Calculations on N substituting for O (5-fold site) in Na2BaMgP2O8 (P-3) (1 in 24) with r²SCAN yield an a of 5.302 angstrom, a c of 6.991 angstrom, a mean distance between the dopant and the closest atom of 1.617 angstrom and a change in average atomic volume of 0.437 %.

With r²SCAN, we obtain for a substitutional Zn impurity at the Hg site (Zn$_\text{Hg}$) in BaHg$_2$ (Imma, no. 74) (substitution level 1/16) an a of 5.153 angstrom, a length of lattice vector b of 8.149 angstrom, a c of 8.911 angstrom, a mean dopant–neighbour distance over the 10 closest atoms of 3.361 angstrom and a change in average atomic volume of -0.975 %.

With HSE, we obtain for Pb$_5$S$_2$SeTe$_2$ (Imm2, no. 44) an a of 4.380 angstrom, a length of lattice vector b of 6.281 angstrom, a c of 22.04 angstrom, a density ρ of 7.854 g/cm³, a mean nearest-neighbour distance of 3.037 angstrom and a min. internuclear distance of 2.968 angstrom.

With r²SCAN, we obtain for PtPdF$_5$ (C2/c, no. 15) an a of 7.827 angstrom, a length of lattice vector b of 11.62 angstrom and a c of 5.431 angstrom.

With r²SCAN, we obtain for a substitutional Cd impurity at the Mg site (Cd$_\text{Mg}$) in Ba$_2$MgBiO$_6$ (Fm$\bar{3}$m, no. 225) (substitution level 1/4) an a of 8.400 angstrom, a mean dopant–neighbour distance over the 6 closest atoms of 2.161 angstrom and a change in average atomic volume of 2.009 %.

With r²SCAN, we obtain for InCuGa$_2$O$_4$ (P$\bar{1}$, no. 2) an a of 2.956 angstrom, a length of lattice vector b of 5.163 angstrom and a c of 12.75 angstrom.

Calculations on Sc$_2$TiZnN (P4/mmm, no. 123) with r²SCAN yield an a of 4.356 angstrom and a c of 4.136 angstrom.

Calculations on a substitutional Ta impurity at the Sr site (Ta$_\text{Sr}$) in SrWO$_4$ (strontium tungstate) (C2/c, no. 15) (substitution level 1/4) with GGA-PBEsol yield an a of 7.245 angstrom, a length of lattice vector b of 10.92 angstrom, a c of 5.110 angstrom, a mean dopant–neighbour distance over the 8 closest atoms of 2.108 angstrom and a change in average atomic volume of -13.96 %.

Calculations on As substituting for Mg in MgGeP2 (I-42d) (1 in 8) with r²SCAN yield an a of 5.843 angstrom, a c of 10.31 angstrom, a mean dopant–neighbour distance over the 4 closest atoms of 2.513 angstrom and a change in average atomic volume of 0.084 %.

Calculations on a substitutional Br impurity at the Cl site (Br$_\text{Cl}$) (next to 1 Mn) in Fr$_2$MnCl$_4$ (I4/mmm, no. 139) (substitution level 1/16) with HSE yield an a of 5.230 angstrom, a c of 17.45 angstrom, a mean distance between the dopant and the closest atom of 2.692 angstrom and a change in average atomic volume of 0.924 %.

With GGA-PBEsol, we obtain for a substitutional Pb impurity at the Ga site (Pb$_\text{Ga}$) (next to 6 Ga and 6 V) in V$_3$MnGa$_2$C$_2$ (P3m1, no. 156) (doped with 25% lead) an a of 2.961 angstrom and a mean dopant–neighbour distance over the 12 closest atoms of 2.935 angstrom.

Calculations on a substitutional S impurity at the O site (S$_\text{O}$) (3-fold site) in glaserite-type K$_3$NaMo$_2$O$_8$ (P$\bar{3}$m1, no. 164) (substitution level 1/24) with HSE yield an a of 6.227 angstrom, a c of 7.709 angstrom, a mean distance between the dopant and the closest atom of 2.225 angstrom and a change in average atomic volume of 4.083 %.

With r²SCAN, we obtain for a substitutional Ni impurity at the vanadium site (Ni$_\text{V}$) in alpha-vanadium pentoxide (Pmmn, no. 59) (substitution level 1/8) an a of 3.528 angstrom, a length of lattice vector b of 11.59 angstrom, a c of 4.238 angstrom, a mean dopant–neighbour distance over the 5 closest atoms of 1.823 angstrom and a change in average atomic volume of -2.865 %.

Calculations on Al$_2$PSb (Pmc2$_1$, no. 26) with r²SCAN yield an a of 4.098 angstrom, a length of lattice vector b of 7.118 angstrom and a c of 6.755 angstrom.

Calculations on YbCuBi (Cmc2$_1$, no. 36) with r²SCAN yield an a of 4.608 angstrom, a length of lattice vector b of 7.980 angstrom and a c of 7.545 angstrom.

With r²SCAN, we obtain for Sn substituting for In (site 3 of 5) in In5Ga2P7 (P1) (1 in 10) an a of 4.095 angstrom, a length of lattice vector b of 7.075 angstrom, a c of 12.34 angstrom, a mean dopant–neighbour distance over the 4 closest atoms of 2.575 angstrom and a change in average atomic volume of 1.128 %.

Calculations on a substitutional S impurity at the Se site (S$_\text{Se}$) (site 2 of 2) in Mg$_2$Cd$_2$Se$_3$Te (C2, no. 5) (substitution level 1/12) with r²SCAN yield an a of 13.69 angstrom, a length of lattice vector b of 6.140 angstrom, a c of 6.138 angstrom, a mean dopant–neighbour distance over the 4 closest atoms of 2.537 angstrom and a change in average atomic volume of -0.844 %.

With GGA-PBEsol, we obtain for a substitutional Fe impurity at the Co site (Fe$_\text{Co}$) (site 8 of 8) in Ir$_3$Rh$_5$Co$_8$ (P3m1, no. 156) (doped with 4.17% iron) an a of 2.624 angstrom, a c of 33.17 angstrom, a mean dopant–neighbour distance over the 12 closest atoms of 2.578 angstrom and a change in average atomic volume of 0.130 %.

With rev-vdW-DF2, we obtain for a substitutional Cr impurity at the Te site (Cr$_\text{Te}$) (6-fold site) in Te$_4$O$_9$ (R$\bar{3}$, no. 148) (substitution level 1/8) an a of 9.436 angstrom, a c of 13.99 angstrom, a mean dopant–neighbour distance over the 6 closest atoms of 1.866 angstrom and a change in average atomic volume of -2.027 %.

With r²SCAN, we obtain for a substitutional Ga impurity at the Fe site (Ga$_\text{Fe}$) (site 5 of 7) in Fe$_{11}$Co$_2$Pt$_2$Ni (Pmm2, no. 25) (substitution level 1/22) an a of 4.101 angstrom, a length of lattice vector b of 5.823 angstrom, a c of 8.269 angstrom, a mean dopant–neighbour distance over the 14 closest atoms of 2.703 angstrom and a change in average atomic volume of 0.281 %.

With r²SCAN, we obtain for a substitutional Nb impurity at the Zr site (Nb$_\text{Zr}$) in Zr$_2$TiIr$_2$In$_3$ (Amm2, no. 38) (substitution level 1/6) an a of 3.155 angstrom, a length of lattice vector b of 12.98 angstrom, a c of 7.470 angstrom, a mean dopant–neighbour distance over the 12 closest atoms of 2.989 angstrom and a change in average atomic volume of -1.170 %.

With r²SCAN, we obtain for a substitutional Sb impurity at the Ta site (Sb$_\text{Ta}$) in K$_3$HfTa$_2$O$_9$ (P$\bar{3}$m1, no. 164) (substitution level 1/6) an a of 5.714 angstrom, a c of 7.003 angstrom, a mean dopant–neighbour distance over the 6 closest atoms of 1.987 angstrom and a change in average atomic volume of -0.261 %.

With r²SCAN, we obtain for NbVGe2Sb2 (P4mm) an a of 3.683 angstrom and a c of 8.058 angstrom.

With r²SCAN, we obtain for P substituting for S in Ag2Cu2TiS4 (I-42m) (1 in 16) an a of 5.536 angstrom, a c of 11.67 angstrom, a mean dopant–neighbour distance over the 5 closest atoms of 2.352 angstrom and a change in average atomic volume of 0.065 %.

Calculations on a substitutional Cd impurity at the In site (Cd$_\text{In}$) in Ba$_2$Zn$_4$InGe$_3$ (P$\bar{4}$m2, no. 115) (substitution level 1/4) with r²SCAN yield an a of 4.526 angstrom, a c of 10.92 angstrom, a mean dopant–neighbour distance over the 4 closest atoms of 2.744 angstrom and a change in average atomic volume of -0.063 %.

With r²SCAN, we obtain for Sr$_2$FeO$_3$ (Immm, no. 71) an a of 3.550 angstrom, a length of lattice vector b of 3.920 angstrom, a c of 12.90 angstrom, a density ρ of 5.164 g/cm³, a mean nearest-neighbour distance of 2.163 angstrom and a min. internuclear distance of 1.960 angstrom.

Calculations on Nb substituting for Hf (site 2 of 4) in Hf4S5Se3 (P3m1) (1 in 12) with r²SCAN+D3(BJ) yield an a of 3.658 angstrom, a c of 24.01 angstrom, a mean dopant–neighbour distance over the 6 closest atoms of 2.570 angstrom and a change in average atomic volume of -0.966 %.

With HSE, we obtain for Cs$_2$KIrH$_6$ (Fm$\bar{3}$m, no. 225) an a of 8.866 angstrom, a density ρ of 4.796 g/cm³, a mean nearest-neighbour distance of 2.093 angstrom and a min. internuclear distance of 1.691 angstrom.

With HSE, we obtain for a substitutional Ag impurity at the Cu site (Ag$_\text{Cu}$) in Li$_5$CuO$_4$ (C2/m, no. 12) (substitution level 1/7) an a of 4.612 angstrom, a length of lattice vector b of 9.197 angstrom, a c of 4.599 angstrom, a mean dopant–neighbour distance over the 4 closest atoms of 1.973 angstrom and a change in average atomic volume of 1.104 %.

With r²SCAN, we obtain for Pt$_7$Sn$_3$ (C2/m, no. 12) an a of 15.63 angstrom, a length of lattice vector b of 3.940 angstrom, a c of 5.579 angstrom, a density ρ of 16.89 g/cm³, a mean nearest-neighbour distance of 2.737 angstrom and a β (conventional cell) of 99.87 degrees.

Calculations on a substitutional Nb impurity at the Zr site (Nb$_\text{Zr}$) in Zr$_2$PtGa$_2$ (P4/mbm, no. 127) (substitution level 1/12) with GGA-PBEsol yield an a of 6.473 angstrom, a c of 4.132 angstrom, a mean dopant–neighbour distance over the 15 closest atoms of 3.064 angstrom and a change in average atomic volume of -0.741 %.

Calculations on a (110) film of TiCoNiCu (about 8 Å thick) with GGA-PBEsol yield an a of 4.199 angstrom, a length of lattice vector b of 5.301 angstrom, a mean nearest-neighbour distance of 2.381 angstrom and a height difference Δz between the highest and lowest atoms of 6.703 angstrom.